Calculated properties

Compound & System & Theory & Remark & Activation barrier from the adsorbed reactant [eV] & Energy of the transition state less that on the clean surface, both relative to the gas [eV] \\
\hline
the reaction CH3CH2I* → CH3CHI* + H* on Ir(111) precovered with 2.9 PF3 per nm² & 1.03 nm² cell & RPBE//rev-vdW-DF2 & further bonds break past the saddle & 1.48 & 0.39 \\